Computed values

PdCoO₂ delafossite, (112̄0)-oriented surface, 4.3 Å thick film; MACE-MPA-0 (machine-learned potential); surface energy σ 0.83 J/m2
HfPt₂SeTe₅ (P3m1); PBE+D3(BJ); a-axis lattice constant 3.971 Å; c-axis length 16.71 Å
LiInTe2 (I4/mcm); PBE (remark: doubtful: it includes the strain energy of another functional's geometry); formation energy per atom -0.47 eV/atom
CoNiGe₂Si₂ (R3m), (112̄0)-oriented surface, 7.8 Å thick film; PBE; WF 4.83 eV
InAlPAs (R3m), (112̄0)-oriented surface, 6.2 Å thick film; PBEsol+D3; electron affinity (EA) 4.70 eV
Al₃As₂Sb (P3m1); MACE-MPA-0 (machine-learned potential); formation energy per atom -0.35 eV/atom
Fe-Co-Ni compound Fe₄CoNi₂ (R3̄m), (0001)-oriented surface, 17.2 Å thick film; PBE; computed E_gap 0.00 eV
CaMgH4 (P21/m), (100) surface, 17.3 Å film; LDA; electron affinity (EA) 3.24 eV
Al₅P₄As (I4̄), Al_As (q = 0) defect, pure-element reservoirs, 40-atom supercell; PBE; ΔEf 3.93 eV
matlockite-type SrFCl, (100)-oriented surface, 10.4 Å thick film; HSE06@PBE; computed E_gap 6.42 eV
strontium calcium cadmium antimonide SrCaCd₄Sb₄ (C2/m), (010)-oriented surface, 9.4 Å thick film; r²SCAN (remark: doubtful: it includes the strain energy of another functional's geometry); surface energy σ 0.53 J/m2
Mn2CoGaN (P4/mmm); PBE; a-axis lattice constant 3.752 Å; c-axis length 3.824 Å; crystallographic density Dx 7.790 g/cc; average nearest-neighbour interatomic distance 2.039 Å; mean nearest-neighbour (NN) distance of manganese for a coordination number of 2 1.876 Å